{"compound": "low quartz (silicon(IV) oxide)", "system": "B-Al pair (B_Si–Al_Si), minimum-energy configuration at every charge state", "method": "hybrid DFT (HSE06)", "remark": "the pair may not be bound; not checked against measurements", "slope of the formation energy with tensile biaxial strain in the (001) plane (charge -2, Fermi level at the valence band top) [meV/%]": 5, "slope of the formation energy with tensile strain under uniaxial stress along [100] (charge -2, Fermi level at the valence band top, minimum over orientations) [meV/%]": -20, "slope of the formation energy with tensile strain under uniaxial stress along [100] (charge -2, Fermi level at the valence band top, maximum over orientations) [meV/%]": 26}